DFT results

RPBE//rev-vdW-DF2 gives SiI₂ adspecies on the Si termination of tetragonal WSi₂(112) (remark: the same calculation in rev-vdW-DF2 missed its lab check on binding energies; a pose with a barely broken bond is lower; some starts fell apart, so it may be short-lived) a harmonic free energy of adsorption at 10 Pa (200 °C) of -0.13 eV, a harmonic free energy of adsorption at 10 Pa (300 °C) of 0.14 eV and a harmonic free energy of adsorption at 10 Pa (400 °C) of 0.41 eV.
optB88-vdW//rev-vdW-DF2 gives F adatom on Al-terminated Al₃Ta(110) (remark: the same calculation in rev-vdW-DF2 missed its lab check on binding energies) a harmonic free energy of adsorption at 10 Pa (200 °C) of -4.57 eV, a harmonic free energy of adsorption at 10 Pa (300 °C) of -4.36 eV and a harmonic free energy of adsorption at 10 Pa (400 °C) of -4.15 eV.
r2SCAN+rVV10//rev-vdW-DF2 gives CH₂NH on the (111) surface of copper (remark: the same calculation in rev-vdW-DF2 missed its lab check on binding energies) a harmonic free energy of adsorption at 10 Pa (200 °C) of 0.26 eV, a harmonic free energy of adsorption at 10 Pa (300 °C) of 0.49 eV and a harmonic free energy of adsorption at 10 Pa (400 °C) of 0.71 eV.
optB88-vdW//rev-vdW-DF2 predicts that CH₃OH on the (111) surface of platinum (remark: the same calculation in rev-vdW-DF2 missed its lab check on binding energies) has a harmonic free energy of adsorption at 10 Pa (200 °C) of 0.56 eV, a harmonic free energy of adsorption at 10 Pa (300 °C) of 0.79 eV and a harmonic free energy of adsorption at 10 Pa (400 °C) of 1.02 eV.
RPBE//rev-vdW-DF2 gives SiH₃F on the (111) surface of molybdenum (remark: the same calculation in rev-vdW-DF2 missed its lab check on binding energies; some starts fell apart, so it may be short-lived) a harmonic free energy of adsorption at 10 Pa (200 °C) of 0.20 eV, a harmonic free energy of adsorption at 10 Pa (300 °C) of 0.44 eV and a harmonic free energy of adsorption at 10 Pa (400 °C) of 0.68 eV.
optB88-vdW//rev-vdW-DF2 gives SiBrI3 adsorbed on Si-terminated tetragonal MoSi2(112) (remark: the same calculation in rev-vdW-DF2 missed its lab check on binding energies) a harmonic free energy of adsorption at 10 Pa (200 °C) of 0.40 eV, a harmonic free energy of adsorption at 10 Pa (300 °C) of 0.67 eV and a harmonic free energy of adsorption at 10 Pa (400 °C) of 0.93 eV.
r2SCAN+rVV10//rev-vdW-DF2 gives CH₃CH₂CH₃* on Al/Ir-terminated IrAl(110) (remark: the same calculation in rev-vdW-DF2 missed its lab check on binding energies) a harmonic free energy of adsorption at 10 Pa (200 °C) of 0.64 eV, a harmonic free energy of adsorption at 10 Pa (300 °C) of 0.86 eV and a harmonic free energy of adsorption at 10 Pa (400 °C) of 1.07 eV.
optB88-vdW//rev-vdW-DF2 gives CH₃CHCHN(CH₃)CH₃* on Ni/Si-terminated NiSi(111) (remark: the same calculation in rev-vdW-DF2 missed its lab check on binding energies) a harmonic free energy of adsorption at 10 Pa (200 °C) of -0.47 eV, a harmonic free energy of adsorption at 10 Pa (300 °C) of -0.14 eV and a harmonic free energy of adsorption at 10 Pa (400 °C) of 0.17 eV.
r2SCAN+rVV10//rev-vdW-DF2 predicts that HF/NiSi₂(111) (Si-terminated) (remark: the same calculation in rev-vdW-DF2 missed its lab check on binding energies) has a harmonic free energy of adsorption at 10 Pa (200 °C) of 0.71 eV, a harmonic free energy of adsorption at 10 Pa (300 °C) of 0.89 eV and a harmonic free energy of adsorption at 10 Pa (400 °C) of 1.07 eV.
optB88-vdW//rev-vdW-DF2 gives Co(CO)₄/CoSi₂(111) (Si-terminated) (remark: the same calculation in rev-vdW-DF2 missed its lab check on binding energies) a harmonic free energy of adsorption at 10 Pa (200 °C) of -0.28 eV, a harmonic free energy of adsorption at 10 Pa (300 °C) of 0.02 eV and a harmonic free energy of adsorption at 10 Pa (400 °C) of 0.33 eV.
RPBE//rev-vdW-DF2 gives NbF₃/NbSi₂(101̄2) (Si-terminated) (remark: the same calculation in rev-vdW-DF2 missed its lab check on binding energies; the surface itself rearranges; some starts fell apart, so it may be short-lived) a harmonic free energy of adsorption at 10 Pa (200 °C) of -0.90 eV, a harmonic free energy of adsorption at 10 Pa (300 °C) of -0.60 eV and a harmonic free energy of adsorption at 10 Pa (400 °C) of -0.31 eV.
r2SCAN+rVV10//rev-vdW-DF2 gives BH2N(CH3)2 adsorbed on W(110) (remark: the same calculation in rev-vdW-DF2 missed its lab check on binding energies) a harmonic free energy of adsorption at 10 Pa (200 °C) of -1.78 eV, a harmonic free energy of adsorption at 10 Pa (300 °C) of -1.49 eV and a harmonic free energy of adsorption at 10 Pa (400 °C) of -1.21 eV.
r2SCAN+rVV10//rev-vdW-DF2 gives cyclo[CH(SiCl₃)CHCHCHCH] on Si-terminated IrSi(011) (axes b < a < c) (remark: the same calculation in rev-vdW-DF2 missed its lab check on binding energies) a harmonic free energy of adsorption at 10 Pa (200 °C) of -0.68 eV, a harmonic free energy of adsorption at 10 Pa (300 °C) of -0.37 eV and a harmonic free energy of adsorption at 10 Pa (400 °C) of -0.06 eV.
optB88-vdW//rev-vdW-DF2 gives Al(N(CH3)2)2(EtCp) adsorbed on Al/Co-terminated CoAl(110) (remark: the same calculation in rev-vdW-DF2 missed its lab check on binding energies) a harmonic free energy of adsorption at 10 Pa (200 °C) of -1.52 eV, a harmonic free energy of adsorption at 10 Pa (300 °C) of -1.16 eV and a harmonic free energy of adsorption at 10 Pa (400 °C) of -0.80 eV.
rev-vdW-DF2 gives Al(Me-amd)(C2H5)2 adsorbed on Al-terminated RuAl(100) (Me-amd: N,N'-dimethylacetamidinate) (remark: this method missed its lab check on binding energies) a harmonic free energy of adsorption at 10 Pa (200 °C) of -0.14 eV, a harmonic free energy of adsorption at 10 Pa (300 °C) of 0.23 eV and a harmonic free energy of adsorption at 10 Pa (400 °C) of 0.59 eV.
r2SCAN+rVV10//rev-vdW-DF2 predicts that TiBr4 adsorbed on Si-terminated TiSi(210) (axes b < c < a) (remark: the same calculation in rev-vdW-DF2 missed its lab check on binding energies) has a harmonic free energy of adsorption at 10 Pa (200 °C) of -1.14 eV, a harmonic free energy of adsorption at 10 Pa (300 °C) of -0.87 eV and a harmonic free energy of adsorption at 10 Pa (400 °C) of -0.60 eV.